{"compound": "orthorhombic CaI3Rb", "space_group": "Pnma", "method": "r²SCAN+rVV10", "larger of the average electron and hole effective masses [m_e]": 1.42, "electron–hole mass asymmetry (larger mean mass divided by smaller)": 1.83}